Simulation summary

Q: What does r2SCAN meta-GGA give for the (100) surface of NbWGe2Si2 in C2/m (8.1 Å film)?
A: The E$_{surf}$ is 1.71 J m⁻².

Task: estimate the r²SCAN+SOC result for TaWGeSi$_3$ in P4mm, tetragonal.
Answer: D(E) averaged from about 0.4 eV below to about 0.4 eV above E$_F$ 0.220 states/eV per atom